Compound  Symmetry  System  Method  Remark  WF [eV]
rhombohedral scandium chromium arsenide ScCrAs2(11-20)  R-3m, no. 166  slab thickness = 5.6 Å  LDA  -  4.30
tetragonal Hg-Cd compound HgCd2(001)  I4/mmm, no. 139  slab thickness = 13.0 Å  TASK  -  3.61
monoclinic Os1 Sb1 Te1(110)  P21/c, no. 14  slab thickness = 8.9 Å  mTASK  -  4.34
monoclinic Zr-Co-Ni compound Zr2CoNi(010)  P21/m, no. 11  slab thickness = 8.0 Å  TASK  -  3.52
Ge1 S5 Sc5  -  (100)-oriented slab, film thickness ~11 Å, plane indexed on the ordered lattice, In replacing the outermost Sc atoms  r2SCAN  doubtful  5.43
Hf2AlC MAX phase(10-10)  P63/mmc, no. 194  slab thickness = 11.2 Å  r2SCAN  -  3.87
cubic Mn-Ga compound MnGa12(001)  Im-3, no. 204  slab thickness = 7.5 Å  PBEsol  -  4.16
tetragonal iron cobalt silicide Fe4CoSi(110)  P4/mmm, no. 123  slab thickness = 7.9 Å  PBEsol  -  4.91
tetragonal Mn-Fe-Al compound Mn2FeAl3(110)  P4/mmm, no. 123  slab thickness = 6.0 Å  HSE06  doubtful  4.61
V4SiSb2  I4/mcm  (101) surface, 8.4 Å film  HSE06  -  4.34
rhombohedral Ba-La-Pt compound BaLa2Pt(11-20)  R-3m, no. 166  slab thickness = 8.4 Å  HSE06  -  2.64
orthorhombic La-Ir-Al compound LaIr2Al3(110)  Cmcm, no. 63  slab thickness = 18.5 Å  HSE12  -  3.21
monoclinic P1 Pd8 Si2(110)  C2/m, no. 12  slab thickness = 7.7 Å  PBEsol  -  4.63
tetragonal Zr-Nb-Mo compound ZrNb2Mo(110)  P4/mmm, no. 123  slab thickness = 6.8 Å  HSE03  -  4.46
triclinic niobium silver fluoride Nb2AgF12  P-1, no. 2  two-dimensional structure, 1-layer-thick film  r2SCAN-L  -  8.40
Ta3Al2C  P4132  (001) surface, 8.8 Å film  r2SCAN  -  4.05